[r²SCAN + transition-state theory with a kT/h prefactor] intact C–O bond near the interface between SiO₂ and 4H-SiC(11̄00), 0.4 Å into the amorphous SiO2 from interface 1, total charge 0, reaction: C-O + H2 → C-H + H-O (remark: one path at one site in one model; may include a change elsewhere in the stack; not checked against measurements): log10(k_f/s⁻¹) with zero-point energy correction at 125 °C = -18.0, log10(k_f/s⁻¹) with zero-point energy correction at 400 °C = -5.2, decadic logarithm of the ZPVE-corrected rate constant of the reverse reaction in s⁻¹ at 125 °C = -35.8, decadic logarithm of the ZPVE-corrected rate constant of the reverse reaction in s⁻¹ at 400 °C = -15.7